Computed values

Crystal & Method & Remark & Specific resistance [fΩ m²] & Mean probability of electron backscattering at the interface [%] & Landauer conductance divided by cross-sectional area [×10¹⁵ S/m²] \\
\hline
(3 1 0) anti-phase boundary with a 1/2[1 $\bar{1}$ 1] shift in CsCl-structured RhAl & LAK + Landauer transport & the same calculation in r2SCAN missed its lab check on pure metals' clean boundaries & 1.56 & 40.6 & 0.2595 \\